| Formula | Symmetry | Theory | Result |
|---|---|---|---|
| monoclinic Li2BeB4C4 | No. 11 | r2SCAN+rVV10 | modulus of elasticity in shear 148 GPa; elastic modulus (E) 347 GPa |
| Ho2PdSn6 | Cmmm | r2SCAN | compression modulus 70 GPa |
| monoclinic Ba6AgS5 | No. 12 | r2SCAN+rVV10 | compression modulus 41 GPa |
| tetragonal VO2 | No. 129 | HSE06 | magnetic moment 0.00 μB per atom |
| tetragonal Sc3Co4Al | No. 139 | r2SCAN | compression modulus 108 GPa |
| orthorhombic NaPd2PtSi2 | No. 44 | r2SCAN | volumetric mass density 8.25 g/cm³; energy above the convex hull of competing phases -3 meV atom⁻¹; cohesion energy 4.71 eV atom⁻¹; Fermi-level density of states 0.23 per eV per atom |
| HgSb2 | P-3m1 | r2SCAN+rVV10 | magnetic moment 0.00 μB per atom |
| orthorhombic VMo7Ge6Si10 | No. 51 | r2SCAN | modulus of elasticity in shear 170 GPa; elastic modulus (E) 395 GPa |